[r2SCAN+rVV10] ordered Cs₁.₅Li₀.₅CeSe₃ (C2/m): VB1–VB2 splitting = 0.00 eV
[r²SCAN] Ba2NiPd3Sb4 (P-4m2): hyperbolic bandwidth = 0.00 eV, interband ε2 averaged over 800–2500 nm = 26
[r²SCAN] Ir₅Nb₄Zr (P4/mmm): G = 95.2 GPa, Young's modulus (Y) = 254 GPa, Poisson's ratio σ = 0.34, mass per unit volume = 14.6 g/cm^3, bulk modulus −V(∂P/∂V) = 257 GPa, AU = 0.55
[r²SCAN] TbCoGe (Pnma): largest local spin moment inside an atomic sphere, neglecting 4f moments = 1.37 Bohr magnetons, mean spin splitting ⟨ΔEs⟩ of the filled bands (topmost 1 eV) = 0.037 eV, mean spin splitting ⟨ΔEs⟩ of the empty bands (lowest 1 eV) = 0.058 eV, maximum current spin polarization = 27 %, relative energy of the lowest-lying non-altermagnetic spin structure (lowest altermagnet taken as zero) = 0.5 meV per magnetic atom
[r2SCAN shifted to the HSE06 gap] ordered Cs₁.₅Rb₀.₅RuO₄ (P3̄m1): ordinary refractive index at 589 nm = 1.88, refractive index along the c axis at 589 nm = 1.94
[r²SCAN] InTa4S8 (P63/mmc): L* (CIELAB colour) = 57, CIELAB red-green coordinate a* = -3, colour coordinate b* = -6, C* value in CIELAB color space = 6
[r2SCAN+rVV10] U3HfSb5 (P63/mcm), 121Sb Mössbauer spectrum: mean isomer shift δ with respect to InSb = 0.73 mm/s
[r2SCAN+rVV10 shifted to the HSE06 gap] C₈H₈Br₂ (P2₁/c): zero-frequency electronic refractive index = 1.82, high-frequency dielectric constant = 3.32, refractive index at a wavelength of 589 nm = 1.87, long-wavelength refractive-index anisotropy = 0.083, birefringence (λ = 589 nm) = 0.095, Abbe number Vd = 24